Simulation summary

We ran DFT-PBEsol on rutile TiO2 with 1 Gd for Ti and 1 F for O in 8 formula units (lowest arrangement found, stress-free, space group P1, the ideal rutile cell's axes a ≤ b) (remark: not checked against measurements) and found that its lattice constant a is 4.822 Å, its b lattice parameter is 4.852 Å, its unit-cell dimension c is 2.976 Å, its V per formula unit is 34.56 Å³ and its maximum deviation of the cell angles from 90° is 7.0 deg. When sp²-bonded a-BN with one extra Ru atom (defect charge -1, EF at mid-gap, mean over cells (lowest-energy site in each)) is calculated with DD-PBE0 on r²SCAN geometries (remark: not checked against measurements; the glass is a bond-switching model; the glass settled further in some cells), the solution energy relative to an isolated Ru atom is -2.57 eV. We ran r²SCAN+rVV10 on a free-standing (011) film of 8 cation layers cut from monoclinic (P21/c) HfO2 (with 2 × (O replaced by 2 F) on each face per 37 Å² cell) (remark: not checked against measurements) and found that its ⟨dM–O⟩ for surface μ_3-O is 2.08 Å and its average Bader charge on surface O atoms bonded to 3 cations is -1.30 e. We ran HSE06 on r²SCAN geometries on an In atom (bonded to 6 O; 2.34 Å from the defect) at interstitial H (charge +1; as a hydroxyl; nearest metals In at 2.3 Å, Zn at 2.5 Å, In at 2.6 Å, In at 2.6 Å and In at 2.9 Å) in amorphous In-Zn mixed oxide with a molar In-to-Zn ratio of 1:1 (remark: such values missed their lab check, which had only other elements; a learned potential made the glass) and found that its nuclear quadrupole interaction constant C_Q(¹¹⁵In) is -111 MHz. We ran r²SCAN ΔSCF on r²SCAN+rVV10 geometries on a Si atom (in Cl2Si; bonded to 2 Cl, and to N and Si of the surface) of reacted SiCl2 (turned into Cl2H2NSi (with NH2 from the slab, on Si)) on (0001) surface of β-Si3N4 with NH2 and NH coverages of 6.0 and 6.0 nm⁻² (0.67 nm⁻² coverage) (remark: its lab check passed, but had no case like this; other products may be lower) and found that its Si 2p3/2 XPS binding energy referred to the vacuum level of the surface before adsorption and calibrated to a single measured peak is 105.83 eV, its Si 2p3/2 BE shift from the substrate signal is 1.16 eV, its initial-state term of ΔEB(Si 2p3/2) relative to the substrate line is 1.23 eV and its screening component of the substrate-referenced silicon 2p3/2 binding-energy shift is -0.07 eV. We ran r²SCAN+rVV10//rev-vdW-DF2 on the reaction Ru(cod)(CO)3* + O* → Ru(cod)(CO)2* + CO2* on Ru(0001) (cod: 1,5-cyclooctadiene) (remark: the same calculation in rev-vdW-DF2 missed its lab check; a ligand is bound by another atom than usual; only an estimate, as no saddle converged) and found that its E_act vs. separately adsorbed reactants is 2.09 eV. When an O atom (bonded to 1 In, 1 Ga and 2 Zn; 3.23 Å from the defect) at interstitial H (charge +1; as a hydroxyl; nearest metals Ga at 2.4 Å, Zn at 2.5 Å, Zn at 2.7 Å, Zn at 2.8 Å and Ga at 2.9 Å) in am-InGaZnO4 is calculated with DFT-r2SCAN (remark: not checked against measurements; a learned potential made the glass; includes a lasting rearrangement of the glass; without the cell's charged background, about 0.2 eV higher per unit of positive charge; with the core hole its sign may differ), the initial-state O 1s core-level shift (CLS) from the mean O binding energy in the defect-free film is 0.26 eV and the ΔEB(O 1s, initial state) with respect to the same site in the defect-free cell is 0.10 eV. We ran RPBE + dilute-defect thermodynamics on a native vanadium interstitial in hexagonal VSi2 (space group P6222) (remark: not checked against measurements; a host atom left its site as it relaxed; may not be converged with the cell's size) and found that its E_f,eff (low T, stoichiometric composition) is 5.48 eV.